First-principles data

Q: What does ωB97M-V/SMD//B3LYP-D4 give for the AlP cluster model Al(OH)₂(H₂O)-PH₂ in the intermediate state of its Al–P bond-breaking reaction with OH⁻ in water (3 further explicit waters, etchant at 1 mol/L, hydrolysis; at this point: with the bond broken and no new group other than water on the metal)?
A: The intrinsic atomic orbital (IAO) charge on the Al center is 1.54 e and the IAO partial charge of the leaving phosphorus atom is -0.64 e.